Calculated properties

[PBEsol] Sr3SbCl3 (Pm-3m): mean atomic volume = 34.2 A^3/atom